Computed values

Compound	Theory	ΔS‡ (298 K, 1 bar, singlet path, vs. separated reactants) [J/(mol K)]	ZPE correction to the singlet barrier height measured from the isolated reactants [kJ/mol]
the gas-phase protolysis SiHCl2OCH3 + CH3OH → SiHCl(OCH3)2 + HCl	ωB97X-D3(BJ)	-173.0	3.9
the gas-phase protolysis Sb(N(CH3)2)3 + N2H4 → Sb(N(CH3)2)2(NH2NH) + HN(CH3)2	ωB97X-D3(BJ)	-180.9	-4.2